Compound; Space group; measured; Theory; Calculated density [g cm⁻³]; Formation energy ΔEcp relative to the most competing phases [meV/atom]
monoclinic WV₂O₇; #8; WV2O7 (monoclinic, C2): density 5.41 g/cm³ (directly measured, not X-ray); r2SCAN+U; 5.33; 35